δ-ZnCl$_{2}$(100) surface, reaction Zn(PEt3)* + PEt3(g) → Zn(PEt3)2* at a top Zn atom (originally bonded to 4 Cl), A = 1.82 nm² per surface cell
functional: RPBE//r2SCAN+rVV10
remark: not checked against measurements
reaction energy of the ligand's uptake: 0.64 eV

β-ZrF$_{4}$(100) decorated with a single ZrF$_{4}$ unit, reaction ZrI* + F* + HI(g) → ZrI2* + HF(g) at the added Zr atom (originally bonded to 6 F), A = 1.54 nm² per surface cell
functional: rev-vdW-DF2//r2SCAN+rVV10
remark: not checked against measurements
reaction energy of the ligand's uptake: 0.40 eV

GaN(0001) at θ(Cl) = 0.75 ML with respect to top-layer Ga, reaction Ga* + Cl* + CH3COOH(g) → Ga(CH3COO)* + HCl(g) at a top Ga atom (originally bonded to 3 N and 2 Cl), A = 1.05 nm² per surface cell
functional: RPBE//r2SCAN+rVV10
remark: not checked against measurements; the polar slab has an unscreened field
reaction energy of the ligand's uptake: -0.12 eV

fluorine-terminated m-ZrO$_{2}$(-111) with a F surface density of 18.0 nm⁻², reaction Zr* + N2H4(g) → Zr(N2H4)* at a top Zr atom (originally bonded to 6 F; already out on the surface, 6.4 Å from its lattice site), 1.33 nm² cell of a rebuilt version of the surface
functional: r2SCAN+rVV10
remark: not checked against measurements; a state may be metastable; includes a rearrangement of the surface; the surface has many rebuilt forms, and lower ones may exist; the surface is metastable, as it has a lower form
reaction energy of the ligand's uptake: -1.57 eV